Simulation summary

Calculations on S on C's site next to a vacancy of Si in 4H-SiC (P63mc) (4H polytype, charge 0, spin 1, on the hexagonal site of C and the hexagonal site of Si, about Cs symmetry, nucleus: C with 3 Si at 1.83 Å, with the most spin, mean of 2 alike) with DD-PBE0 on HSE06 geometries yield an isotropic HFCC for ¹³C of 50.3 MHz, a ¹³C anisotropic hyperfine parameter b (A∥ = a + 2b) of 23.9 MHz and an integrated spin magnetization in the atom's Voronoi volume of 0.541 electrons.